Calculated properties

| formula | symmetry | case | theory | remark | γ_surf [J m-2] |
|---|---|---|---|---|---|
| Cs2 S4 Zn3(112) surface | Ibam, No. 72 | - | r2SCAN meta-GGA | - | 0.36 |
| Bi4 Na2 O7(10-1) surface | C2/c, No. 15 | - | r2SCAN meta-GGA | - | 0.30 |
| Cu8 In1(2-1-11) surface | P-31m, No. 162 | - | r2SCAN meta-GGA | - | 1.27 |
| Sr-åkermanite (strontium magnesium disilicate) | - | (101) face | r2SCAN meta-GGA | - | 1.07 |
| Pd1 Rh1 Sn1(013) surface | Pnma, No. 62 | - | r2SCAN meta-GGA | - | 1.36 |
| Co2 Fe7 Lu3(11-20) surface | R-3m, No. 166 | - | r2SCAN meta-GGA | - | 2.01 |
| Ni2 Pd1 Se2(110) surface | I4/mmm, No. 139 | - | r2SCAN meta-GGA | - | 0.89 |
| Ga3 Pt1 Sc4(111) surface | Pmm2, No. 25 | - | r2SCAN meta-GGA | - | 1.26 |
| Bi1 Mg1 O3(011) surface | P21/c, No. 14 | - | r2SCAN meta-GGA | perhaps lowered by a distortion | 0.65 |
| Al1 Cu1 Hg2 S4(110) surface | I-4, No. 82 | - | r2SCAN meta-GGA | - | 0.54 |
| B1 N1 Ti2(010) surface | Cmcm, No. 63 | - | r2SCAN meta-GGA | - | 2.01 |
| In1 La2 Te1(321) surface | Fm-3m, No. 225 | - | r2SCAN meta-GGA | - | 0.47 |